Computed values

Ba substituting for La in La2Ir2Cu (C2/m) (1 in 12) was studied in r²SCAN, where its energy of substitution equals 1.38 eV.